According to DFT (LDA), the (10-10) surface of TiMoN2 [P-3m1] (9.7 Å film) has a surface formation energy of 2.4 J/m2.
According to DFT (LDA), the (11-20) facet of MoN [P63/mmc, #194] (4.2 Å slab) (remark: doubtful) has a near-Fermi-level density of states (DOS, window half-width ≈ 0.2 eV) of 0.458 states/eV per atom.
At the PBE0@PBE level, the (010) facet of Al4PAs3 [Cm, #8] (6.0 Å slab) shows a conduction band minimum below the vacuum level of 3.9 eV.
At the DFT-PBE level, the (11-20) facet of PdHfO3 [R-3, #148] (11.0 Å slab) (remark: doubtful: the cells may differ in a second way, such as a distortion that only some of them made, so their differences needn't come from the stated change) shows a conduction band minimum below the vacuum level of 5.3 eV.
At the vdW-DF level, O1-NiO2 [P-3m1, #164] shows a formation energy from the elements of -0.8 eV atom⁻¹.
According to AM05, TaTe4 [P4/mcc, #124] (remark: doubtful: it includes the strain energy of another functional's geometry) has a formation energy from the elements of -0.3 eV atom⁻¹.
According to TPSS, Bi substituting for Sn (next to 4 Si) in SnGeSi [P3m1] (1 in 8) has a near-Fermi-level density of states (DOS, window half-width ≈ 0.4 eV) of 0.200 states/eV per atom.
At the GFN1-xTB (tight binding) level, zinc-blende AlP [F-43m] shows a speed of sound (longitudinal, polycrystalline) of 7.166 km/s, a shear sound speed (polycrystalline) of 4.050 km/s and an elastic-constant Debye temperature T_D of 482.2 K. In the lab, AlP (F-43m) shows a Debye temperature of 687 K (300 K).